DFT results

| Formula | Case | Theory | Remark | Result |
|---|---|---|---|---|
| clean W(110) surface versus an a-SiO2 surface with 4.1 OH groups per nm² | initial uptake of HfCl4 after the inhibitor tris(dimethylamino)(methyl)silane (100 Pa; a layer with a one-molecule gap in each cell wherever it stays), precursor at 10 Pa | transition-state theory on r2SCAN+rVV10 (no better than guessing on published processes) | this method missed its lab check on sticking probabilities; first steps on ideal surfaces, not a film's selectivity; one patch of a glass that a learned potential made; the slab has a lower form; this approach missed its lab check on selectivity; uptake on SiO2 may be too high; uptake on W(110) may be too high | log10 of the uptake rate on W(110) over that on SiO2 (150 °C) 0.0; log10 of the uptake rate on W(110) over that on SiO2 (250 °C) 0.0; log10 of the uptake rate on W(110) over that on SiO2 (350 °C) 0.0 |
| slab model of the monoclinic HfO2 (011) surface (P21/c, free-standing, 8 cation layers) | with 3 HCl taken up on each face per 37 Å² cell | r2SCAN+rVV10 | not checked against measurements | surface stress along the cell's 5.09 Å edge (positive if tensile) -1.90 N/m; surface stress perpendicular to the cell's 5.09 Å edge (positive if tensile) -0.37 N/m; magnitude of the shear surface stress along the cell's 5.09 Å edge 0.37 N/m |
| CrB-type TaB | (101) top surface, current in that plane and perpendicular to [10-1], single crystal with fully diffuse surfaces | r2SCAN + a Boltzmann size-effect model | not checked against measurements; its bulk resistivity comes from a calculation that missed its lab check | square-wire resistivity at 295 K (5 nm wide) 30.1 μΩ cm; square-wire resistivity at 295 K (10 nm wide) 19.4 μΩ cm; square-wire resistivity at 295 K (20 nm wide) 13.7 μΩ cm |
| gas-phase dissociation Si(tBu)Cl2 → Si(tBu)Cl + Cl | - | CCSD(T)//ωB97X-D3(BJ) | not checked against measurements | bond dissociation energy at 0 K 3.38 eV |
| diamond cubic Si | substitutional N, charge 0, spin 1/2, about C3v symmetry, nucleus: Si with 4 Si at 2.35 Å, 3.73 Å from the atom with the most spin, mean of 3 alike | DFT-HSE06 | the isotropic part lacks core polarization | isotropic ²⁹Si hyperfine coupling a -32.8 MHz; axial ²⁹Si hyperfine coupling b (A∥ = a + 2b) -3.92 MHz |
| gas-phase dissociation GaCl(NMe3) → Ga(NMe3) + Cl | - | PBE0-D3(BJ)//ωB97X-D3(BJ) | not checked against measurements | bond dissociation energy at 0 K 4.77 eV |
| MoCl5 adsorbed on O-precovered Mo(110) with 6.2 O atoms per nm² | 1.12 nm² cell | RPBE//rev-vdW-DF2 | the same calculation in rev-vdW-DF2 missed its lab check on clean surfaces; the layer rearranges into a higher form than its reference, and a lower one may exist; it may split as it lands | adsorption energy (negative if bound) -3.02 eV |
| amorphous In-Ga-Zn oxide (In:Ga:Zn = 3:2:1) | O atom (bonded to 1 In and 2 Ga at 1.81 to 2.16 Å), defect-free, quenched sample 1 | DFT-r2SCAN | such values missed their lab check; a learned potential made the glass; the sign means little, as η is near 1 | quadrupole coupling C_Q of ¹⁷O -4.00 MHz; field-gradient asymmetry η 0.96 |
| In2O3 in the amorphous phase | O atom (neighbours In at 2.08 Å (which has 5 O), In at 2.13 Å (5 O), In at 2.38 Å (6 O), In at 2.64 Å (6 O); 3.89 Å from the defect) at an O vacancy (charge 0; the missing O was bonded to 4 In; nearest metals In at 1.8 Å, In at 2.2 Å, In at 2.9 Å, In at 3.0 Å and In at 3.1 Å) | HSE06 on r2SCAN geometries | such values missed their lab check; a learned potential made the glass; it may ionize in a larger cell; includes a lasting rearrangement of the glass; the sign means little, as η is near 1 | quadrupole coupling C_Q of ¹⁷O -4.48 MHz; field-gradient asymmetry η 0.89 |
| the aqueous cleavage of the Si-N bond of SiF3-NHSiH3 (a cluster model of silicon nitride) by H2PO4⁻ | 3 further explicit waters, etchant at 1 mol/L, an alternative to the lowest path found, associative path | ωB97M-V/SMD//B3LYP-D4 | this method missed its lab check; ωB97M-V's Si-N barriers are far below those from measured etch rates | Gibbs energy barrier at 25 °C (largest rise from the reactants or any minimum reached first) 39.2 kJ/mol |
| SiBrI3 adsorbed on Si-terminated tetragonal WSi2(112) | - | optB88-vdW//rev-vdW-DF2 | the same calculation in rev-vdW-DF2 missed its lab check on binding energies; an adsorbate has partly split; some starts fell apart, so it may be short-lived | harmonic free energy of adsorption at 10 Pa (200 °C) -0.94 eV; harmonic free energy of adsorption at 10 Pa (300 °C) -0.69 eV; harmonic free energy of adsorption at 10 Pa (400 °C) -0.43 eV |
| AlN(10-10), with one NH2 on each top Al and one H on each top N | surface N atom (bonded to 2 H and Al, and to Al of the adsorbate; donating 2 H bonds to N; level with the adsorbate-free surface's top heavy atom) beside the adsorbed product of the step N-H* + AlEt3 → N-AlEt2* + C2H6, coverage 1.08 per nm² | HSE06 ΔSCF on r2SCAN+rVV10 geometries | its lab check passed, but had no case like this; the product may have lower forms | core-level N 1s binding energy (from the vacuum level of the adsorbate-free surface, calibrated to one measured line) 402.62 eV; core-level N 1s binding-energy shift (relative to the substrate's own line) 1.69 eV |